First-principles data

When K2TaNbO6 (space group R-3m) is calculated with SevenNet-0 (machine-learned potential), the formation energy is -2.59 eV atom⁻¹. We ran LAK on Mg2SnSiO6 (space group R3) (remark: doubtful: it includes the strain energy of another functional's geometry) and found that its formation energy is -2.64 eV atom⁻¹.